Calculated properties

When TiSi$_{2}$ deposition by thermal ALD on (111)-oriented, silicon-terminated C54 TiSi$_{2}$ exposed to TiBr$_{4}$ and then SiH$_{4}$ in each cycle (doses: 10 Pa for 2 s then 100 Pa for 10 s, with 5 s purges) is calculated with a mean-field microkinetic model on RPBE//rev-vdW-DF2 (worse than guessing on published processes) (remark: this model missed its lab check; some by-products' volatility is assumed; saturation is unsure, as dense layers rebuild the surface; no growth of TiSi2; that may be false, as this functional puts deposition too far uphill), the net Si growth per cycle (400 °C) is 0.00 atoms/nm² and the net Ti growth per cycle (400 °C) is 0.00 atoms/nm².
We ran a mean-field microkinetic model on rev-vdW-DF2 (worse than guessing on published processes) on thermal AB-cycle ALD of WSi$_{2}$ (A = WF$_{6}$, B = Si$_{3}$H$_{8}$) on Si-terminated tetragonal WSi$_{2}$(112) (doses: 10 Pa for 2 s then 100 Pa for 10 s, with 5 s purges) (remark: this model missed its lab check; some by-products' volatility is assumed; saturation is unsure, as dense layers rebuild the surface; self-limited growth; the amount may depend on the film's assumed reach) and found that its net Si growth per cycle (400 °C) is 25 atoms/nm² and its net W growth per cycle (400 °C) is 13 atoms/nm².
When thermal atomic layer deposition of TaSi$_{2}$ from TaF$_{5}$ followed by SiH$_{4}$ on the Si-terminated TaSi$_{2}$(10$\bar{1}$2) surface (doses: 10 Pa for 2 s then 100 Pa for 10 s, with 5 s purges) is calculated with a mean-field microkinetic model on optB88-vdW//rev-vdW-DF2 (worse than guessing on published processes) (remark: this model missed its lab check; some by-products' volatility is assumed; saturation is unsure, as dense layers rebuild the surface; self-limited growth; the amount may depend on the film's assumed reach), the net Si growth per cycle (300 °C) is 23 atoms/nm², the net Ta growth per cycle (300 °C) is 12 atoms/nm², the net Si growth per cycle (400 °C) is 20 atoms/nm² and the net Ta growth per cycle (400 °C) is 10 atoms/nm².